First-principles data

PET-OMat-S (machine-learned potential) run on Ga2AlInAs3Sb (Cm), +1% biaxial strain in the (100) plane finished: volume = 27.0 Å³/atom
r2SCAN run on BaSnSeO6 (P312) finished: density = 5.332 g/cm³, mean distance to the nearest neighbour = 1.941 Å, lattice constant a = 5.187 Å, lattice constant c = 5.760 Å, mean distance from the Ba site to its 6 nearest neighbours = 2.691 Å
HSE06 run on KGaGeSeS3 (P1) finished: longitudinal speed of sound in a polycrystal = 3.644 km/s, transverse speed of sound in a polycrystal = 2.064 km/s, elastic Debye temperature = 226.8 K
AM05 run on K2YBiTe4 (P2/m) finished: hole mass (harmonic mean over directions) = 0.533 m_e
PET-OMat-S (machine-learned potential) run on M'-LuTaO4, +1.2% biaxial strain in the (100) plane finished: energy relative to the unstrained cell = 2.017 meV/atom, mean in-plane stress, positive in tension = 2.101 GPa
r2SCAN run on CsAuH3 (I4/mmm) finished: formation energy = -0.26 eV/atom
LDA run on VCuAl2 (P4/mmm) finished: formation energy = -0.27 eV/atom
r2SCAN+rVV10 run on NbRh2 (Cmcm) finished: calculated band gap = 0.00 eV
PBEsol run on ordered Ca0.25Sr0.75S (P4/mmm), +3% biaxial strain in the (100) plane finished: volume = 26.7 Å³/atom
r2SCAN run on PtPdNi2Si2 (P4mm), -0.8% uniaxial strain along [001] finished: mean transverse strain = 0.289 %
r2SCAN run on half-Heusler TaFeSb, +0.8% biaxial strain in the (111) plane finished: volume = 17.4 Å³/atom
HSE06 run on WMnNiAl (F-43m) finished: lowest optical phonon at the zone centre (negative if imaginary) = 166.0 cm⁻¹